## monoclinic NiGeO2(100) (space group #14)
r2SCAN+U results
ionization potential (IP): 5.88 eV